Calculated properties

When Sc(CH3C(O)CHC(CH2)O)(acac)2 adsorbed on Al/Sc-terminated Al3Sc(111) (acac: acetylacetonate) is calculated with rev-vdW-DF2, the minimum adsorbate–surface Sc–Al distance is 3.05 Å, the shortest bond from adsorbate Sc to surface Sc is 3.67 Å, the minimum adsorbate–surface C–Al distance is 2.25 Å, the minimum adsorbate–surface C–Sc distance is 2.40 Å, the minimum adsorbate–surface O–Sc distance is 2.16 Å and the minimum adsorbate–surface O–Al distance is 1.87 Å.